Calculated properties

We ran r²SCAN+rVV10 on the reaction CH3* + H* → CH4(g) (recombinative desorption) at neighbouring atoms of two dimers in one row (Ge-CH3 and Sn-H) on otherwise H-covered Ge(001)-2×1 (2.56 nm² cell) and found that its R(C-H) in the transition-state geometry, new bond is 1.47 Å, its R(Ge-C) in the transition-state geometry, bond broken is 2.20 Å, its R(Sn-H) in the transition-state geometry, bond broken is 2.05 Å and its lower bound on the imaginary frequency of the transition state is 1257 cm⁻¹.